First-principles data

compound & system & functional & remark & result \\
\hline
amorphous In-Ga-Zn oxide (In:Ga:Zn = 2:1:3) & 36 Zn atoms, defect-free, quenched sample 5 & HSE06 on r²SCAN geometries & such values missed their lab check; a learned potential made the glass & mean absolute ⁶⁷Zn quadrupolar coupling constant C_Q over all sites 21.9 MHz; mean abs(C_Q) of ⁶⁷Zn (29 sites, Zn–O CN = 4) 21.3 MHz; mean abs(C_Q) of ⁶⁷Zn (6 sites, Zn–O CN = 5) 19.3 MHz \\
amorphous In-Zn-O with In:Zn = 1:3 & 54 Zn atoms, melt-quench model no. 7, without defects & HSE06 on r²SCAN geometries & such values missed their lab check; a learned potential made the glass & mean absolute ⁶⁷Zn quadrupolar coupling constant C_Q over all sites 19.4 MHz; mean abs(C_Q) of ⁶⁷Zn (45 sites, Zn–O CN = 4) 18.9 MHz; mean abs(C_Q) of ⁶⁷Zn (8 sites, Zn–O CN = 5) 19.2 MHz \\
a-In–Ga–Zn–O with cation ratio In:Ga:Zn = 2:1:2 & no defects & r²SCAN with semicore states & such values missed their lab check; a learned potential made the glass & maximum mean magnitude of the ⁶⁷Zn nuclear quadrupole coupling constant C_Q over 7 quenched samples 24.8 MHz; 1σ of the mean absolute ⁶⁷Zn C_Q over 7 quenched samples 1.9 MHz; mean size of the quadrupole coupling C_Q of ⁷¹Ga, mean over 7 quenched samples 17.9 MHz; mean size of the quadrupole coupling C_Q of ⁷¹Ga, lowest of 7 quenched samples 16.8 MHz; average magnitude of the ⁷¹Ga quadrupole coupling constant C_Q, maximum of 7 quenched samples 20.2 MHz; 1σ sample-to-sample spread in the mean absolute ⁷¹Ga quadrupolar coupling constant C_Q across 7 quenched samples 1.2 MHz \\
amorphous In-Zn-O with In:Zn = 1:2 & 48 Zn atoms, melt-quench model no. 6, without defects & r²SCAN & such values missed their lab check; a learned potential made the glass & mean absolute ⁶⁷Zn quadrupolar coupling constant C_Q over all sites 19.3 MHz; mean abs(C_Q) of ⁶⁷Zn (42 sites, Zn–O CN = 4) 19.9 MHz; mean abs(C_Q) of ⁶⁷Zn (6 sites, Zn–O CN = 5) 15.0 MHz \\
amorphous Ga-Zn oxide (Ga:Zn = 1:1) & 36 Zn atoms, defect-free, quenched sample 5 & HSE06 on r²SCAN geometries & such values missed their lab check; a learned potential made the glass & mean absolute ⁶⁷Zn quadrupolar coupling constant C_Q over all sites 24.0 MHz; mean abs(C_Q) of ⁶⁷Zn (3 sites, Zn–O CN = 3) 48.1 MHz; mean abs(C_Q) of ⁶⁷Zn (26 sites, Zn–O CN = 4) 21.5 MHz; mean abs(C_Q) of ⁶⁷Zn (6 sites, Zn–O CN = 5) 21.8 MHz \\